Calculated properties

* one lead atom on free-standing monolayer 1H-MoS2 with a vacancy of one molybdenum and three of its sulfur neighbours (cut from the upper face), at the site where it settles coming from above: r²SCAN+rVV10 shortest Pb–S distance d_min 2.95 angstrom
* alpha-quartz silicon dioxide in P3221, (Al_Si–Vac_O) defect complex, total magnetic moment 1 μB for q = 0 and 0 μB for q = -1: HISS (remark: one charge is never the lowest (negative U); this method missed its lab check) acceptor ionization energy (0/-1) 4.35 eV, transition level ε(0/-1) measured down from the CBM 4.63 eV
* O vacancy with added NH near the interface of Al2O3 on As-terminated In0.5Ga0.5As(001), 1.0 Å from the upper As-terminated (001) face of In0.5Ga0.5As, interface 1, into amorphous Al2O3: r²SCAN (remark: one site in one model; includes a wider rearrangement of the stack; not checked against measurements) binding energy (positive if bound) relative to a free NH radical, charge 0 before and after 5.68 eV, binding energy relative to the gas-phase NH radical (positive when bound), Fermi energy at the VBM of In0.5Ga0.5As 5.68 eV, binding energy (positive if bound) relative to a free NH radical, Fermi level at mid-gap of In0.5Ga0.5As 5.68 eV, Eb (positive = bound) vs. free NH radical, EF = E_CBM of In0.5Ga0.5As 5.68 eV
* Mo(110) with no preadsorbed species, band of the antisymmetric C-H stretch of CH3 bonded to C (4 modes per cell) at the reacting site after the step AlMe2(OiPr) → AlMe(OiPr)* + Me*, 1.1 nm² per periodic cell: r²SCAN+rVV10 (remark: such values missed their lab check in r2SCAN+rVV10; the product may have lower forms) ω_harm (intensity-weighted mean) 3081 1/cm, anharmonicity-corrected wavenumber (Morse model) 2952 1/cm, harmonic wavenumber with deuterium substituted for hydrogen 2280 1/cm
* o-hafnium dioxide in Pca21, (La_Hf–H_i) defect complex, charge -1, spin 1/2, about C1 symmetry, nucleus: La with 8 O at 2.26 to 3.02 Å and 1 H at 2.34 Å, part of the defect, 2.34 Å from the atom with the most spin: PBEsol on HSE06 geometries (remark: this charge is never the stable one; the electron may be partly the host's own; the isotropic part lacks core polarization) isotropic hyperfine constant a_iso of ¹³⁹La -6.55 MHz, ¹³⁹La dipolar hyperfine term A_dip (A∥ = A_iso + 2A_dip) 4.34 MHz
* Ge(100)-(2×1), with one SH and one H on each dimer, and every SH on the same side of the row, reaction S-H* + ZnEt2 → S-ZnEt* + C2H6 (first ligand exchange), 1.28 nm² cell: rev-vdW-DF2//r²SCAN+rVV10 (remark: not checked against measurements) binding energy before reaction (negative if bound) -0.53 eV, energy of reaction between isolated reactants and isolated products -1.64 eV, reaction energy ΔE, separated reactants → separated products, at the most favorable site found -1.75 eV, product-complex energy relative to the separated reactants (products adsorbed, not yet desorbed) -1.83 eV, desorption energy of the gas-phase product 0.20 eV
* the second intermediate in the aqueous cleavage of the Sn-O bond of Sn(OH)3-OSn(OH)3 (a cluster model of SnO2) by H3PO4, 2 further explicit waters, etchant at 1 mol/L, a path on which the metal first binds the new group; at this point: with the bond whole and a new group other than water on the metal: ωB97M-V/SMD//B3LYP-D4 Sn–O(leaving group) Wiberg bond index 0.37, intrinsic atomic orbital (IAO) charge on the Sn center 1.96 e, IAO partial charge of the leaving oxygen atom -0.84 e
* bare α-Al2O3(0001), C atom (bonded to 3 H and N) of intact adsorbed HNEtMe, coverage 0.73 per nm²: r²SCAN+rVV10 length of the C–H bond 1.09 angstrom, length of the C–N bond 1.48 angstrom, z coordinate relative to the highest non-hydrogen atom of the slab without adsorbate 2.7 angstrom
* 2H-MoTe2 in P63/mmc, Bi on Mo's site: HSE06 (remark: this method missed its lab check on levels) ZPL energy for electron capture by the 0 charge state 0.66 eV, E_rel (e⁻ capture at q = 0) 0.02 eV, PL peak position for radiative electron capture by the 0 charge state 0.64 eV, full width at half maximum of the emission band at 300 K for electron capture at charge 0 0.07 eV
* clean GaAs(110) with its in-plane lattice constants changed by −3.0%, neutral Si atom on Ga's site, in-plane supercell area 1.27 nm²: r²SCAN+rVV10 q(Si) from Bader partitioning, first atomic layer 0.94 e, QTAIM charge of the Si atom in the second atomic layer 1.31 e, net Bader charge on the Si atom in the third atomic layer 1.35 e, q_Bader(Si), fourth atomic layer 1.41 e, Bader charge of the Si atom in the sixth atomic layer 1.18 e
* amorphous In-Ga oxide (In:Ga = 1:2), O atom (bonded to 2 In and 1 Ga; 3.08 Å from the defect) at an O vacancy (charge +2; the missing O was bonded to 2 In and 2 Ga; nearest metals Ga at 2.3 Å, In at 2.4 Å, Ga at 2.4 Å, In at 2.4 Å and Ga at 3.3 Å): LAK on r²SCAN geometries (remark: such values missed their lab check; a learned potential made the glass) ¹⁷O NMR quadrupolar coupling parameter C_Q 4.87 MHz
* HCl/Si(100) at a coverage of 6.8 HCl per nm² (starting from the clean p(2×2) buckled-dimer surface), recoil ejection of H from the surface, T = 0 K, cell area A = 1.18 nm², outward recoil ⊥ surface, H bound to 1 surface Si, height −1.87 Å relative to the topmost atom: r²SCAN molecular dynamics (remark: not checked against measurements) est. post-escape outward K.E. of H (recoil energy 3.861 eV) 0.09 eV, est. post-escape outward K.E. of H (recoil energy 4.032 eV) 0.33 eV, est. post-escape outward K.E. of H (recoil energy 4.368 eV) 0.75 eV, est. post-escape outward K.E. of H (recoil energy 5.127 eV) 1.58 eV